First-principles data

When interstitial Ge in Si (charge +1, spin 1/2, about C3v symmetry, nucleus: Si with 4 Si at 2.38 to 2.40 Å and 1 Ge at 2.71 Å, 2.71 Å from the atom with the most spin) is calculated with PBEsol on HSE06 geometries (remark: this charge is never the stable one; probably depends on the cell's size), the spin density integrated over the atom's Voronoi cell is 0.019 electrons.